Computed values

compound  system  method  remark  E_sol (monoclinic TaON consumed, monoclinic ZrO2 released) [eV per Ta]  change in vacuum-level offset upon doping (face nearer the dopants minus far face) [eV]
unsupported (-111) nanosheet comprising 6 cationic layers of m-ZrO2 (P21/c)  bare slab, 1 Ta substituting Zr plus 1 N substituting O per 44 Å², dopants in the outermost cation plane  PBEsol on r²SCAN+rVV10 geometries  not checked against measurements  0.112  -0.18